{"formula": "CsTlP2S6(100) slab", "sg": "Imm2, No. 44", "case": "thickness t = 14.2 Å", "xc": "DFT (PBE)", "remark": "doubtful: it includes the strain energy of another functional's geometry", "surface energy [J/m²]": 0.09}